Formula; Symmetry; Theory; Distance to the next valence band [eV]
KNaSrBr4; Imma; r²SCAN+rVV10; 0.05
BaSO4; No. 141; DFT (r2SCAN); 0.07